DFT results

CoPTe in Pca21 by mBEEF => me* 1.21 m_0
InCrO2 in R-3m, (11-20) surface, 4.5 Å film by r2SCAN => mean nearest-neighbor separation 1.992 angstrom, film thickness measured between the outermost atomic centers 2.954 angstrom, shortest interatomic distance 1.887 angstrom
Ba2H3I in P-3m1, (11-20)-oriented surface, thickness t = 8.9 Å by HLE16 => electron affinity (EA) 1.4 eV
Zr2Pt2GaBi in I-42d by PET-OMat-S (machine-learned potential) => formation energy per atom -0.9 eV atom⁻¹
Ba8Sn3GeP8 in P1 by r2SCAN => formation energy per atom -1.0 eV atom⁻¹
NbIr in P4/mmm, (101) surface, 11.4 Å film by MS-B86bl (remark: doubtful: the cells may differ in a second way, such as a distortion that only some of them made, so their differences needn't come from the stated change) => work function Φ 4.1 eV
TaNbCo in Fmmm, (110)-oriented surface, thickness t = 6.4 Å by SOGGA => theoretical band gap 0.0 eV
Hf2Zr2S5Te3 in Pm, atomically thin sheet, 2-layer-thick film by rev-vdW-DF2 (remark: doubtful) => work function Φ 5.2 eV
In3GaP4 in P-4m2, lead atom occupying a gallium lattice site, 1-in-4 replacement by PBEsol => substitution energy 1.6 eV
Cd5HgS3Te2Se in Cm by PET-OMAD-S (machine-learned potential) => formation energy per atom -0.5 eV atom⁻¹
InNiO3 in R3c, tin atom occupying a nickel lattice site, 1-in-8 replacement by r2SCAN => highest spin moment of any atom 1.357 μ_B
RbAgF2 in R-3m, (10-10) surface, 7.1 Å film by PET-OMat-S (machine-learned potential) => surface energy 0.2 J/m2
Rb2MgCdF6 in P4/mmm, neutral missing rubidium atom, 40-atom host supercell by HSE06 => theoretical maximum bandgap in the neighbourhood of the Fermi energy 6.387 eV, theoretical energy of the lowest unoccupied state relative to the highest occupied state 0.000 eV, highest spin moment of any atom 0.113 μ_B
HfNbPt2Ge2 in Pmn21 by MACE-MPA-0 (machine-learned potential) => S-wave velocity of the polycrystalline material 2.324 km s⁻¹, Debye characteristic temperature from elastic data 305.3 K
Rh6PtGa in C2/m, neutral platinum-on-rhodium antisite (next to 3 Ga, 1 Pt and 8 Rh), 32-atom supercell, elemental reference states by PBEsol => defect formation enthalpy ΔHf 0.0 eV
TiMnCoGe in F-43m, (110)-oriented surface, thickness t = 6.1 Å by PBEsol => surface energy 2.3 J/m2
Hf5Mn4Ga in P4/mmm, (110) surface, 4.5 Å film by PBEsol => surface energy 2.1 J/m2
Mg3S2Se in Immm, (100)-oriented surface, thickness t = 3.7 Å by HSE06 => theoretical band gap 3.0 eV
double perovskite barium holmium niobate, (110)-oriented surface, thickness t = 5.9 Å by PBEsol => ionization potential (IP) 4.3 eV
Ti5TaIr2 in P-4m2, neutral Ir-on-Ti antisite (site 1 of 2), 32-atom cell, from the pure elements by r2SCAN+rVV10 (remark: doubtful: it includes the strain energy of another functional's geometry) => defect formation enthalpy ΔHf -1.2 eV
CoNi3Cu2 in P4mm, (110)-oriented surface, thickness t = 7.0 Å by LDA => magnetic moment per atom 0.5 μ_B/atom
Li2CaI4 in C2/m, (010) surface, 11.4 Å film by HSE06 => ionization potential (IP) 6.5 eV
Ga3AlN2P2 in R3m, (11-20)-oriented surface, thickness t = 3.5 Å by LDA (remark: doubtful: it includes the strain energy of another functional's geometry) => surface energy 0.6 J/m2
Co2HfSi2 in I4/mmm, silver atom occupying a cobalt lattice site, 1-in-10 replacement by HSE06 => near-Fermi-level density of states (DOS, window half-width ≈ 0.4 eV) 0.333 states/eV per atom